According to DFT (r2SCAN), Hf<sub>5</sub>CoIn<sub>3</sub> in I4mm has a maximum on-site magnetic moment of 1.37 μ_B, a magnetization of 0.06 T, a magnitude of the spin polarisation of the Fermi-level density of states of 10 % and an energy change from FM to the most stable non-FM ordering of 0.3 meV per magnetic atom.

At the DFT (r2SCAN) level, Fe<sub>5</sub>Si<sub>3</sub> in Cmcm shows a maximum on-site magnetic moment of 2.45 μ_B, a magnetization of 0.00 T, a magnitude of the spin polarisation of the Fermi-level density of states of 0.0 % and an energy change from FM to the most stable non-FM ordering of -8.8 meV per magnetic atom. Experimentally, Fe5Si3 (D8_8 (Mn5Si3 type), P63/mcm) has an ordered moment of 1.05 μB (for Fe, 0 K, 4d site). Experimentally, Fe5Si3 (P63/mcm) has a saturation magnetisation of 0.75 T.

At the r²SCAN+U level, NaMnFeF<sub>7</sub> in Imma shows a maximum on-site magnetic moment of 4.08 μ_B, a magnetization of 0.08 T and an energy change from FM to the most stable non-FM ordering of -53.1 meV per magnetic atom.

According to DFT (PBE), Fe<sub>3</sub>AlO<sub>6</sub> in R3 has a maximum on-site magnetic moment of 3.54 μ_B, a magnetization of 0.59 T and an energy change from FM to the most stable non-FM ordering of -201 meV per magnetic atom.

At the DFT (r2SCAN) level, Ba2FeRuO6 in Fm-3m shows a maximum on-site magnetic moment of 3.79 μ_B, a magnetization of 0.00 T and an energy change from FM to the most stable non-FM ordering of -83 meV per magnetic atom.

According to r²SCAN+U, Na<sub>3</sub>VNF<sub>5</sub> in P-1 has a maximum on-site magnetic moment of 1.72 μ_B, a magnetization of 0.00 T and an energy change from FM to the most stable non-FM ordering of -238 meV per magnetic atom.

At the r²SCAN+rVV10 level, CsRuP in P4/nmm shows a maximum on-site magnetic moment of 0.01 μ_B, a magnetization of 0.01 T and a magnitude of the spin polarisation of the Fermi-level density of states of 25 %.

At the r²SCAN+U level, CrV2O5 in Cmc21 shows a maximum on-site magnetic moment of 2.40 μ_B, a magnetization of 0.79 T and an energy change from FM to the most stable non-FM ordering of 14.4 meV per magnetic atom.

According to r²SCAN+rVV10, CsPd2F5 in Imma has a maximum on-site magnetic moment of 1.35 μ_B, a magnetization of 0.00 T and an energy change from FM to the most stable non-FM ordering of -27 meV per magnetic atom.

According to DFT (PBE), CaFeN<sub>2</sub> in I-42d has a maximum on-site magnetic moment of 1.43 μ_B, a magnetization of 0.00 T, a magnitude of the spin polarisation of the Fermi-level density of states of 0.0 % and an energy change from FM to the most stable non-FM ordering of -28.4 meV per magnetic atom.

According to r²SCAN+U+rVV10, Cs<sub>2</sub>MnI<sub>4</sub> in Pnma has a maximum on-site magnetic moment of 4.48 μ_B, a magnetization of 0.00 T and an energy change from FM to the most stable non-FM ordering of -1 meV per magnetic atom.

At the r²SCAN+U level, Fe<sub>2</sub>V<sub>2</sub>O<sub>5</sub>(PO<sub>4</sub>)<sub>2</sub> in C2 shows a maximum on-site magnetic moment of 3.91 μ_B, a magnetization of 0.00 T and an energy change from FM to the most stable non-FM ordering of -11.5 meV per magnetic atom.